We ran transition-state theory on r2SCAN+rVV10 on an isolated Mn adatom on strained Ru(0001) (in-plane ε_xx = ε_yy = −3%) (remark: not checked against measurements; only a scale, as the barrier is under 3 kT) and found that its jump rate per path along the easiest diffusion direction at 250 °C is 1.5e+11 s⁻¹ and its jump rate per path along the easiest diffusion direction at 400 °C is 2.7e+11 s⁻¹. We ran transition-state theory on PBEsol with r2SCAN+rVV10's prefactor on an adsorbed Si monomer on ML 1T-PtS2 (remark: the same calculation in r2SCAN+rVV10 missed its lab check on barriers) and found that its jump rate per path along the easiest diffusion direction at 25 °C is 7.9e+07 s⁻¹, its jump rate per path along the easiest diffusion direction at 100 °C is 7e+08 s⁻¹, its jump rate per path along the easiest diffusion direction at 250 °C is 8.6e+09 s⁻¹ and its jump rate per path along the easiest diffusion direction at 400 °C is 3.5e+10 s⁻¹. When a lone Zr ad-atom directly on RuAl(110), with no layer in between is calculated with transition-state theory on RPBE with rev-vdW-DF2's prefactor (remark: the same calculation in r2SCAN+rVV10 missed its lab check on barriers), the jump rate per path along the easiest diffusion direction at 25 °C is 2.5e-06 s⁻¹, the jump rate per path along the easiest diffusion direction at 100 °C is 0.013 s⁻¹, the jump rate per path along the easiest diffusion direction at 250 °C is 230 s⁻¹ and the jump rate per path along the easiest diffusion direction at 400 °C is 53000 s⁻¹. When an isolated Pt adatom on Ta(110) under 1.5% biaxial tensile strain is calculated with transition-state theory on RPBE with r2SCAN+rVV10's prefactor (remark: not checked against measurements), the jump rate per path along the easiest diffusion direction at 25 °C is 31 s⁻¹, the jump rate per path along the easiest diffusion direction at 100 °C is 4100 s⁻¹, the jump rate per path along the easiest diffusion direction at 250 °C is 1e+06 s⁻¹ and the jump rate per path along the easiest diffusion direction at 400 °C is 2.3e+07 s⁻¹. When an isolated Cu adatom on Ni(111) under 1.5% biaxial tensile strain is calculated with transition-state theory on r2SCAN+rVV10 with RPBE's prefactor (remark: not checked against measurements), the jump rate per path along the easiest diffusion direction at 25 °C is 4.7e+10 s⁻¹. We ran transition-state theory on r2SCAN+rVV10 on a single Mg adatom on diamond(111), with one H on each top C atom (remark: this method missed its lab check on barriers; a barrier under about 0.01 eV isn't resolved; the prefactor is assumed, and may be tenfold off; only a scale, as the barrier is under 3 kT) and found that its jump rate per path along the easiest diffusion direction at 25 °C is 6.2e+12 s⁻¹, its jump rate per path along the easiest diffusion direction at 100 °C is 7.8e+12 s⁻¹, its jump rate per path along the easiest diffusion direction at 250 °C is 1.1e+13 s⁻¹ and its jump rate per path along the easiest diffusion direction at 400 °C is 1.4e+13 s⁻¹. We ran transition-state theory on RPBE with PBEsol's prefactor on an individual V atom on the (110) surface of Rh (remark: the same calculation in r2SCAN+rVV10 missed its lab check on barriers; the adatom is metastable, as it's lower once it enters or rearranges the surface; functionals disagree on its spin; only a scale, as the barrier is under 3 kT) and found that its jump rate per path along the easiest diffusion direction at 250 °C is 1.1e+11 s⁻¹ and its jump rate per path along the easiest diffusion direction at 400 °C is 2e+11 s⁻¹. We ran transition-state theory on RPBE with r2SCAN+rVV10's prefactor on an individual Ti atom on the (0001) surface of Mg (remark: the same calculation in r2SCAN+rVV10 missed its lab check on barriers; only a scale, as the barrier is under 3 kT) and found that its jump rate per path along the easiest diffusion direction at 25 °C is 3.4e+11 s⁻¹, its jump rate per path along the easiest diffusion direction at 100 °C is 4.9e+11 s⁻¹, its jump rate per path along the easiest diffusion direction at 250 °C is 7.4e+11 s⁻¹ and its jump rate per path along the easiest diffusion direction at 400 °C is 9.3e+11 s⁻¹. We ran transition-state theory on rev-vdW-DF2 with r2SCAN+rVV10's prefactor on a lone Mn ad-atom directly on GaAs(110), with no layer in between (remark: the same calculation in r2SCAN+rVV10 missed its lab check on barriers) and found that its jump rate per path along the easiest diffusion direction at 25 °C is 3.6e+06 s⁻¹, its jump rate per path along the easiest diffusion direction at 100 °C is 5.3e+07 s⁻¹, its jump rate per path along the easiest diffusion direction at 250 °C is 1.1e+09 s⁻¹ and its jump rate per path along the easiest diffusion direction at 400 °C is 6.1e+09 s⁻¹. We ran transition-state theory on PBEsol on an individual Sn atom on the (100) surface of Pd (remark: the same calculation in r2SCAN+rVV10 missed its lab check on barriers) and found that its jump rate per path along the easiest diffusion direction at 25 °C is 0.0010 s⁻¹, its jump rate per path along the easiest diffusion direction at 100 °C is 1.3 s⁻¹, its jump rate per path along the easiest diffusion direction at 250 °C is 4600 s⁻¹ and its jump rate per path along the easiest diffusion direction at 400 °C is 430000 s⁻¹. We ran transition-state theory on RPBE with r2SCAN+rVV10's prefactor on an isolated Ni adatom on Cu(111) under 3% biaxial tensile strain (remark: not checked against measurements; only a scale, as the barrier is under 3 kT) and found that its jump rate per path along the easiest diffusion direction at 25 °C is 3.7e+11 s⁻¹, its jump rate per path along the easiest diffusion direction at 100 °C is 5.3e+11 s⁻¹, its jump rate per path along the easiest diffusion direction at 250 °C is 7.9e+11 s⁻¹ and its jump rate per path along the easiest diffusion direction at 400 °C is 9.8e+11 s⁻¹. We ran transition-state theory on PBEsol with r2SCAN+rVV10's prefactor on an individual Cu atom on the (100) surface of Au (remark: the same calculation in r2SCAN+rVV10 missed its lab check on barriers) and found that its jump rate per path along the easiest diffusion direction at 25 °C is 0.0021 s⁻¹, its jump rate per path along the easiest diffusion direction at 100 °C is 2.5 s⁻¹, its jump rate per path along the easiest diffusion direction at 250 °C is 8000 s⁻¹ and its jump rate per path along the easiest diffusion direction at 400 °C is 700000 s⁻¹.